## Al2Ti6O (space group P-3m1), pressure: 3 GPa
PBEsol results
reflectance R at λ = 589 nm: 55.78 %
optical constant n at 589 nm: 3.149
imaginary part of the refractive index at 589 nm: 3.357
optical constant n at 193 nm: 1.496
imaginary part of the refractive index at 193 nm: 1.915

## AlAsSiS (space group P3m1), +1% biaxial strain in the (0001) plane
HSE06+BSE results
reflectance R at λ = 589 nm: 27.13 %
optical constant n at 589 nm: 3.175

## face-centered cubic gold
r2SCAN results
remark: doubtful: two programs disagree under PBEsol
reflectance R at λ = 589 nm: 73.67 %
optical constant n at 589 nm: 0.658
imaginary part of the refractive index at 589 nm: 2.693
optical constant n at 193 nm: 1.687
observed: refractive index = 0.2 (at 600 nm, interference layer reflectometry)

## Hg3S2Se (space group P63mc), pressure: 2 GPa
r2SCAN results
reflectance R at λ = 589 nm: 25.88 %
optical constant n at 589 nm: 2.934
imaginary part of the refractive index at 589 nm: 0.597
optical constant n at 193 nm: 2.736
imaginary part of the refractive index at 193 nm: 1.335

## PtMn7 (space group P4/mmm)
PBEsol results
remark: not the ground state; doubtful
reflectance R at λ = 589 nm: 69.00 %
optical constant n at 589 nm: 4.171
imaginary part of the refractive index at 589 nm: 5.203
optical constant n at 193 nm: 1.053
imaginary part of the refractive index at 193 nm: 2.241

## MgGa2SnN4 (space group Amm2)
HSE06 results
remark: doubtful: the k-mesh, or the interpolation on it, may be too coarse
reflectance R at λ = 589 nm: 16.18 %
optical constant n at 589 nm: 2.339
imaginary part of the refractive index at 589 nm: 0.116

## germanium telluride (space group Pm-3m)
OFR2 results
reflectance R at λ = 589 nm: 72.57 %
optical constant n at 589 nm: 3.231
imaginary part of the refractive index at 589 nm: 5.406
optical constant n at 193 nm: 0.714
imaginary part of the refractive index at 193 nm: 2.304
observed: GeTe (distorted rock-salt, R3m): refractive index = 6 (electronic part, low-frequency (long-wavelength) limit)

## NbWCd2N4 (space group P-6m2), pressure: 10 GPa
OFR2 results
reflectance R at λ = 589 nm: 34.40 %
optical constant n at 589 nm: 3.527
imaginary part of the refractive index at 589 nm: 1.006
optical constant n at 193 nm: 2.551
imaginary part of the refractive index at 193 nm: 2.555